At the r²SCAN level, MgMnGe [#129] shows a largest local moment of 3.80 μ_B, a magnetization of 0.00 T, an absolute spin polarisation at the Fermi level of 0.0 % and an energy of the lowest non-ferromagnetic order relative to the ferromagnetic state of -190 meV per magnetic atom.
According to r²SCAN, LiNiCo3S4 [P-42m] (remark: the magnetic order is undecided) has a largest local moment of 2.19 μ_B, a magnetization of 0.15 T, an absolute spin polarisation at the Fermi level of 36 % and an energy of the lowest non-ferromagnetic order relative to the ferromagnetic state of -82 meV per magnetic atom.
At the r2SCAN+rVV10 level, W2CCl2 [P-3m1] shows a largest local moment of 0.40 μ_B, a magnetization of 0.00 T and an energy of the lowest non-ferromagnetic order relative to the ferromagnetic state of -11 meV per magnetic atom.
According to r²SCAN, Cs4CrAgAs3 [#11] has a largest local moment of 3.39 μ_B, a magnetization of 0.00 T and an energy of the lowest non-ferromagnetic order relative to the ferromagnetic state of -76.2 meV per magnetic atom.
At the r²SCAN level, Hf2CoOs [Fm-3m] shows a largest local moment of 1.48 μ_B, a magnetization of 0.18 T, an absolute spin polarisation at the Fermi level of 62 % and an energy of the lowest non-ferromagnetic order relative to the ferromagnetic state of 45 meV per magnetic atom.
According to r²SCAN, Cu2MnSnSe4 [#82] has a largest local moment of 4.25 μ_B, a magnetization of 0.00 T and an energy of the lowest non-ferromagnetic order relative to the ferromagnetic state of -9 meV per magnetic atom.
According to r²SCAN, CeSn3 [#221] has a largest local moment of 0.98 μ_B and an absolute spin polarisation at the Fermi level of 0.0 %.
According to r²SCAN, ThMnH8 [#38] has a largest local moment of 0.61 μ_B, a magnetization of 0.15 T, an absolute spin polarisation at the Fermi level of 13 % and an energy of the lowest non-ferromagnetic order relative to the ferromagnetic state of 38 meV per magnetic atom.
According to GGA-PBE, Li2MnSiO4 [Pmn21] has a largest local moment of 3.93 μ_B, a magnetization of 0.00 T and an energy of the lowest non-ferromagnetic order relative to the ferromagnetic state of -13 meV per magnetic atom.
At the GGA-PBE level, KMnCrCl6 [#146] shows a largest local moment of 4.23 μ_B, a magnetization of 0.41 T and an energy of the lowest non-ferromagnetic order relative to the ferromagnetic state of 23 meV per magnetic atom.
At the r²SCAN level, NpOSe [#129] (remark: the magnetic order is undecided) shows a largest local moment of 2.74 μ_B, a magnetization of 0.66 T, an absolute spin polarisation at the Fermi level of 92 % and an energy of the lowest non-ferromagnetic order relative to the ferromagnetic state of 3 meV per magnetic atom.
At the GGA-PBE level, L12 Ni3Pt [#221] shows a largest local moment of 0.74 μ_B, a magnetization of 0.59 T, an absolute spin polarisation at the Fermi level of 74 % and an energy of the lowest non-ferromagnetic order relative to the ferromagnetic state of 46 meV per magnetic atom. Experiment gives Ni3Pt (Pm-3m) a saturation moment per atom of 0.38 μB (Cu3Au type (L1_2), ordered, annealed, ordered; extrapolated to 0 K).